First-principles data

## LaIr$_3$Ga$_4$ [P4/mmm, tetragonal]
r2SCAN results
mean Bader basin volume (La): 20.5 Å³
mean Bader basin volume (Ir): 23.7 Å³
mean Bader basin volume (Ga): 13.7 Å³

## Ba$_6$AgZn$_5$ [Cmmm, orthorhombic]
r2SCAN results
mean Bader basin volume (Ba): 31.2 Å³
mean Bader basin volume (Ag): 38.7 Å³
mean Bader basin volume (Zn): 36.4 Å³